* BaZnAsF (space group P4/nmm): r2SCAN+rVV10 density 5.85 g/cm³, energy above competing phases -30 meV/atom, cohesive energy 4.11 eV/atom
* CaNb2O4 (space group Pbcm): r2SCAN for the defects, against the other code's G0W0 band edges p-type doping limit above G0W0's valence-band top -0.92 eV, n-type doping limit below G0W0's conduction-band bottom 0.09 eV
* Cu2SiSe3 (space group Cc), temperature: 300: DFT (PBEsol) lattice thermal conductivity in its best direction at 300 K by the Boltzmann equation in PBEsol 4.42 W/(m K), mean lattice thermal conductivity with one isotope of each element at 300 K by the Boltzmann equation in PBEsol 4.31 W/(m K), share of the heat-carrying phonons' scattering that is by four-phonon collisions at 300 K by the Boltzmann equation in PBEsol 16.3 %, free path beyond which half of the heat is carried at 300 K by the Boltzmann equation in PBEsol 149.2 nm, lattice thermal conductivity along a at 300 K by the Boltzmann equation in PBEsol 4.12 W/(m K), lattice thermal conductivity along b at 300 K by the Boltzmann equation in PBEsol 4.37 W/(m K)
* Y3MgRh4 (space group R-3m): DFT (r2SCAN) resistivity at 300 K of a square wire 8 nm wide in r2SCAN, with any correction for spin-orbit coupling 27.0 μΩ cm, Drude lifetime of the electrons at 300 K in r2SCAN, with any correction for spin-orbit coupling 33.9 fs, phonon-limited resistivity at 77 K by Ziman's formula in r2SCAN, with any correction for spin-orbit coupling 1.05 μΩ cm, plasma energy in r2SCAN, with any correction for spin-orbit coupling 4.98 eV, rise of the phonon-limited resistivity with temperature at 300 K 0.353 % per K, ratio of the highest to the lowest resistivity by direction in r2SCAN, with any correction for spin-orbit coupling 1.08
* ScTiN2 (space group R-3m): DFT (r2SCAN) formation energy -2.07 eV per atom
* Th3Co2Sn7 (space group Cmmm): DFT (r2SCAN) bulk modulus 96 GPa
* CaNiGe2 (space group Cmcm): r2SCAN, from the optical spectrum plasma energy of the free electrons 4.90 eV
* SrZrGeO5 (space group C2/c), temperature: 300, mass of: Sr, mass: 22.0: Boltzmann equation in r2SCAN, with Sr's mass set to 22 share of the lattice thermal conductivity that is tunnelling between modes at 300 K by the Boltzmann equation in r2SCAN, with one element's mass changed 22.07 %, share of the heat-carrying phonons' scattering that is by four-phonon collisions at 300 K by the Boltzmann equation in r2SCAN, with one element's mass changed 17.7 %, free path beyond which half of the heat is carried at 300 K by the Boltzmann equation in r2SCAN, with one element's mass changed 7.2 nm, lattice thermal conductivity along a at 300 K by the Boltzmann equation in r2SCAN, with one element's mass changed 2.87 W/(m K), lattice thermal conductivity along b at 300 K by the Boltzmann equation in r2SCAN, with one element's mass changed 2.09 W/(m K), lattice thermal conductivity along c at 300 K by the Boltzmann equation in r2SCAN, with one element's mass changed 2.65 W/(m K)